First-principles data

When MoOBr3 on the (110) surface of molybdenum is calculated with rev-vdW-DF2, the change in zero-point energy upon adsorption is 0.01 eV, the Bader net charge Q_ads is -1.98 e, the work function change upon adsorption at one adsorbate per 1.12 nm² is -0.45 eV and the wavenumber of the stiffest harmonic adsorbate mode is 442 1/cm.

When Ni(acac)2/Ni(111) (acac: acetylacetonate) is calculated with rev-vdW-DF2, the change in zero-point energy upon adsorption is -0.12 eV, the Bader net charge Q_ads is -0.90 e, the work function change upon adsorption at one adsorbate per 1.32 nm² is -1.23 eV and the wavenumber of the stiffest harmonic adsorbate mode is 3038 1/cm.

When H2O adsorbed on the Si-terminated TaSi2(10-12) surface is calculated with rev-vdW-DF2, the change in zero-point energy upon adsorption is 0.08 eV, the Bader net charge Q_ads is -0.02 e, the work function change upon adsorption at one adsorbate per 1.53 nm² is -0.39 eV and the wavenumber of the stiffest harmonic adsorbate mode is 3625 1/cm.

When the CoF2 adsorbate on the Co/Si-terminated CoSi(100) facet is calculated with rev-vdW-DF2 (remark: some starts fell apart, so it may be short-lived), the change in zero-point energy upon adsorption is 0.03 eV, the Bader net charge Q_ads is -1.00 e, the work function change upon adsorption at one adsorbate per 1.17 nm² is 0.51 eV and the wavenumber of the stiffest harmonic adsorbate mode is 441 1/cm.

When CH2CHCHCH2 on the (111) surface of iridium is calculated with rev-vdW-DF2, the change in zero-point energy upon adsorption is 0.07 eV, the Bader net charge Q_ads is -0.14 e, the work function change upon adsorption at one adsorbate per 1.03 nm² is -0.82 eV and the wavenumber of the stiffest harmonic adsorbate mode is 3056 1/cm.

We ran rev-vdW-DF2 on cyclo[CH(CH2CH3)CH2CH2CH2CH2] adsorbed on Ru(10-15) and found that its change in zero-point energy upon adsorption is -0.06 eV, its Bader net charge Q_ads is 0.01 e, its work function change upon adsorption at one adsorbate per 1.35 nm² is -0.72 eV and its wavenumber of the stiffest harmonic adsorbate mode is 3012 1/cm.

When SiHI3 adsorbed on Si-terminated ZrSi2(021) (axes c < a < b) is calculated with rev-vdW-DF2 (remark: some starts fell apart, so it may be short-lived), the change in zero-point energy upon adsorption is 0 eV, the Bader net charge Q_ads is -0.13 e, the work function change upon adsorption at one adsorbate per 0.92 nm² is -0.86 eV and the wavenumber of the stiffest harmonic adsorbate mode is 2132 1/cm.

When the SiI2 adsorbate on the Ni/Si-terminated NiSi(111) facet is calculated with rev-vdW-DF2 (remark: the surface itself rearranges; a bond is so stretched that an adsorbate may be little more than its pieces; some starts fell apart, so it may be short-lived), the change in zero-point energy upon adsorption is 0.03 eV, the Bader net charge Q_ads is -0.32 e, the work function change upon adsorption at one adsorbate per 1.16 nm² is 0.05 eV and the wavenumber of the stiffest harmonic adsorbate mode is 365 1/cm.

We ran rev-vdW-DF2 on MoOCl adsorbed on the Si-terminated Mo3Si(110) surface and found that its change in zero-point energy upon adsorption is 0.04 eV, its Bader net charge Q_ads is -0.98 e, its work function change upon adsorption at one adsorbate per 1.35 nm² is 0.36 eV and its wavenumber of the stiffest harmonic adsorbate mode is 525 1/cm.

When the AlHI2 adsorbate on the Al/Sc-terminated Al3Sc(111) facet is calculated with rev-vdW-DF2 (remark: some starts fell apart, so it may be short-lived), the change in zero-point energy upon adsorption is 0.01 eV, the Bader net charge Q_ads is -0.89 e, the work function change upon adsorption at one adsorbate per 1.16 nm² is 0.24 eV and the wavenumber of the stiffest harmonic adsorbate mode is 1848 1/cm.

When SiF3CH3 adsorbed on the Si-terminated NbSi2(10-12) surface is calculated with rev-vdW-DF2, the change in zero-point energy upon adsorption is 0.01 eV, the Bader net charge Q_ads is -0.06 e, the work function change upon adsorption at one adsorbate per 1.53 nm² is -0.03 eV and the wavenumber of the stiffest harmonic adsorbate mode is 3037 1/cm.

When SiClF3 adspecies on the Si-terminated (011) surface of IrSi (cell axes b < a < c) is calculated with rev-vdW-DF2, the change in zero-point energy upon adsorption is 0.02 eV, the Bader net charge Q_ads is -0.05 e, the work function change upon adsorption at one adsorbate per 1.57 nm² is 0.00 eV and the wavenumber of the stiffest harmonic adsorbate mode is 958 1/cm.

We ran rev-vdW-DF2 on WBr3 adsorbed on Si-terminated tetragonal WSi2(112) and found that its change in zero-point energy upon adsorption is 0.02 eV, its Bader net charge Q_ads is -1.14 e, its work function change upon adsorption at one adsorbate per 1.24 nm² is 0.44 eV and its wavenumber of the stiffest harmonic adsorbate mode is 206 1/cm.

When Ta(CH3)3Cl2 adsorbed on N-terminated ε-TaN(10-11) is calculated with rev-vdW-DF2 (remark: some starts fell apart, so it may be short-lived), the change in zero-point energy upon adsorption is 0.05 eV, the Bader net charge Q_ads is -0.73 e, the work function change upon adsorption at one adsorbate per 1.12 nm² is 0.51 eV and the wavenumber of the stiffest harmonic adsorbate mode is 3054 1/cm.

When SiI2 adsorbed on the Si-terminated Mo5Si3(110) surface is calculated with rev-vdW-DF2, the change in zero-point energy upon adsorption is 0.04 eV, the Bader net charge Q_ads is -0.28 e, the work function change upon adsorption at one adsorbate per 1.01 nm² is 0.41 eV and the wavenumber of the stiffest harmonic adsorbate mode is 391 1/cm.

When Al(CH3CH(CH2)CH3)2Cl adsorbed on Al-terminated θ-CuAl2(001) is calculated with rev-vdW-DF2, the change in zero-point energy upon adsorption is -0.01 eV, the Bader net charge Q_ads is -0.50 e, the work function change upon adsorption at one adsorbate per 1.83 nm² is 0.04 eV and the wavenumber of the stiffest harmonic adsorbate mode is 3014 1/cm.

When HN(CH3)2(ads) on Si-terminated TiSi2(111), C54 phase is calculated with rev-vdW-DF2, the change in zero-point energy upon adsorption is 0.08 eV, the Bader net charge Q_ads is 0.00 e, the work function change upon adsorption at one adsorbate per 1.36 nm² is -0.98 eV and the wavenumber of the stiffest harmonic adsorbate mode is 3301 1/cm.

When C2H6 adsorbed on the Si-terminated CoSi2(111) surface is calculated with rev-vdW-DF2, the change in zero-point energy upon adsorption is 0.01 eV, the Bader net charge Q_ads is -0.03 e, the work function change upon adsorption at one adsorbate per 1.12 nm² is -0.07 eV and the wavenumber of the stiffest harmonic adsorbate mode is 3007 1/cm.

When AlH2(Me-amd) adsorbed on Al-terminated RuAl(100) (Me-amd: N,N'-dimethylacetamidinate) is calculated with rev-vdW-DF2, the change in zero-point energy upon adsorption is 0.07 eV, the Bader net charge Q_ads is -0.50 e, the work function change upon adsorption at one adsorbate per 1.07 nm² is -0.83 eV and the wavenumber of the stiffest harmonic adsorbate mode is 3064 1/cm.

When CH3CHNCH3 on (010)-oriented ScSi with a mixed Sc/Si terminating layer (crystal axes chosen so that c < a < b) is calculated with rev-vdW-DF2 (remark: the program warned about an electronic state), the change in zero-point energy upon adsorption is -0.03 eV, the Bader net charge Q_ads is -1.11 e, the work function change upon adsorption at one adsorbate per 1.16 nm² is 0.30 eV and the wavenumber of the stiffest harmonic adsorbate mode is 2969 1/cm.

We ran rev-vdW-DF2 on Rh(C2H4)2(acac) adsorbed on the Rh(111) surface (acac: acetylacetonate) and found that its change in zero-point energy upon adsorption is -0.06 eV, its Bader net charge Q_ads is -0.38 e, its work function change upon adsorption at one adsorbate per 1.57 nm² is -1.03 eV and its wavenumber of the stiffest harmonic adsorbate mode is 3113 1/cm.

We ran rev-vdW-DF2 on (CH3)3CNH2 adsorbed on Co(0001) and found that its change in zero-point energy upon adsorption is 0.04 eV, its Bader net charge Q_ads is 0.07 e, its work function change upon adsorption at one adsorbate per 0.85 nm² is -1.39 eV and its wavenumber of the stiffest harmonic adsorbate mode is 3334 1/cm.

When the SiH3I adsorbate on the Si/Ti-terminated Ti5Si3(0001) facet is calculated with rev-vdW-DF2 (remark: the program warned about an electronic state; an adsorbate has partly split), the change in zero-point energy upon adsorption is 0 eV, the Bader net charge Q_ads is -1.09 e, the work function change upon adsorption at one adsorbate per 1.44 nm² is 0.25 eV and the wavenumber of the stiffest harmonic adsorbate mode is 2156 1/cm.

We ran rev-vdW-DF2 on MoOCl2 adsorbed on Mo/Si-terminated tetragonal MoSi2(110) and found that its change in zero-point energy upon adsorption is 0.05 eV, its Bader net charge Q_ads is -1.94 e, its work function change upon adsorption at one adsorbate per 1.25 nm² is 0.41 eV and its wavenumber of the stiffest harmonic adsorbate mode is 518 1/cm.

We ran rev-vdW-DF2 on C2H6 on the (110) surface of tungsten and found that its change in zero-point energy upon adsorption is -0.01 eV, its Bader net charge Q_ads is -0.04 e, its work function change upon adsorption at one adsorbate per 1.14 nm² is -0.34 eV and its wavenumber of the stiffest harmonic adsorbate mode is 3016 1/cm.

When C2H6 on the (111) surface of platinum is calculated with rev-vdW-DF2, the change in zero-point energy upon adsorption is -0.01 eV, the Bader net charge Q_ads is 0.02 e, the work function change upon adsorption at one adsorbate per 1.29 nm² is -0.25 eV and the wavenumber of the stiffest harmonic adsorbate mode is 3013 1/cm.

We ran rev-vdW-DF2 on the CO adsorbate on the Al/Ir-terminated IrAl(110) facet and found that its change in zero-point energy upon adsorption is 0.08 eV, its Bader net charge Q_ads is -0.19 e, its work function change upon adsorption at one adsorbate per 1.02 nm² is 0.11 eV and its wavenumber of the stiffest harmonic adsorbate mode is 1995 1/cm.

When Al(CH3CH(CH2)CH3)I2* on Al-terminated Al3Ta(110) is calculated with rev-vdW-DF2, the change in zero-point energy upon adsorption is -0.01 eV, the Bader net charge Q_ads is -0.87 e, the work function change upon adsorption at one adsorbate per 1.4 nm² is 0.28 eV and the wavenumber of the stiffest harmonic adsorbate mode is 2988 1/cm.

When the CH3CHCH2 adsorbate on the Hf/N-terminated HfN(100) facet is calculated with rev-vdW-DF2 (remark: the program warned about an electronic state), the change in zero-point energy upon adsorption is -0.05 eV, the Bader net charge Q_ads is -1.10 e, the work function change upon adsorption at one adsorbate per 1.03 nm² is 0.49 eV and the wavenumber of the stiffest harmonic adsorbate mode is 2945 1/cm.

When Al(C2H5)2I adsorbed on an aluminum-terminated γ-TiAl(110) slab is calculated with rev-vdW-DF2 (remark: some starts fell apart, so it may be short-lived), the change in zero-point energy upon adsorption is -0.01 eV, the Bader net charge Q_ads is -0.97 e, the work function change upon adsorption at one adsorbate per 1.37 nm² is 0.07 eV and the wavenumber of the stiffest harmonic adsorbate mode is 3016 1/cm.

When HCHO on the (111) surface of copper is calculated with rev-vdW-DF2, the change in zero-point energy upon adsorption is 0.05 eV, the Bader net charge Q_ads is -0.46 e, the work function change upon adsorption at one adsorbate per 0.9 nm² is -0.28 eV and the wavenumber of the stiffest harmonic adsorbate mode is 3021 1/cm.

When SiH3N(C(CH3)(NCH3))(CH3) adsorbed on Ru/Si-terminated CsCl-type RuSi(110) is calculated with rev-vdW-DF2 (remark: some starts fell apart, so it may be short-lived), the change in zero-point energy upon adsorption is 0.01 eV, the Bader net charge Q_ads is -0.10 e, the work function change upon adsorption at one adsorbate per 0.97 nm² is -1.84 eV and the wavenumber of the stiffest harmonic adsorbate mode is 3099 1/cm.